DFT results

silver cadmium aluminum sulfide AgCd$_{2}$AlS$_{4}$ [I-42m, no. 121] by DFT (r2SCAN) -> r2SCAN-calculated ε$_{inf}$ 5.34